First-principles data

At the derived from r2SCAN and from the RPA on formation and cohesion (on r2SCAN's orbitals) level, Cu₂GaS₃ (Cc, No. 9) shows a RPA heat of formation per unit volume of 4.93 kJ/cm³.
At the derived from r2SCAN+rVV10 and from the RPA on formation and cohesion (on r2SCAN's orbitals) level, cubic CdTe shows a RPA heat of formation per unit volume of 2.43 kJ/cm³.
At the derived from r2SCAN and from the RPA on formation and cohesion (on r2SCAN's orbitals) level, Ti3Si (P63/mmc) shows a RPA heat of formation per unit volume of 4.47 kJ/cm³.
According to derived from r2SCAN and from the RPA on formation and cohesion (on r2SCAN's orbitals), Cs₂HfS₃ (Cmcm, No. 63) has a RPA heat of formation per unit volume of 8.30 kJ/cm³.